DFT results

compound  symmetry  system  functional  result
Si2H5Cl2  P1  -  r2SCAN+D4  volumetric mass density 1.37 g cm⁻³
Na2FeN2  Ibam, orthorhombic  -  DFT (r2SCAN)  V/N 12.9 Å3/atom
LiMg(SO4)F  P-1, triclinic  -  hybrid DFT (HSE06)  calculated bandgap 8.24 eV
ZrCoRuAl  P42/mmc  -  DFT (r2SCAN)  V/N 14.7 Å3/atom
Cs3HgCd2P3  Pmmn, orthorhombic  -  r2SCAN+rVV10  volumetric mass density 5.81 g cm⁻³; decomposition energy (negative if stable) 56 meV/atom; cohesive energy of the solid 2.24 eV atom⁻¹
Li2BaCl4  I-42m, tetragonal  compare: mixture  DFT-PBEsol  volume calculated with the PBEsol functional 24.19 Å3/atom; PBEsol formation enthalpy ΔHf at 0 K -2.068 eV atom⁻¹
KHgScO3  P-1, triclinic  -  DFT (r2SCAN)  shear elastic modulus 24 GPa; E-modulus 62 GPa
Cs3Au3SbAs  R3m, rhombohedral  -  DD-r2SCANH with spin-orbit coupling  calculated bandgap 1.96 eV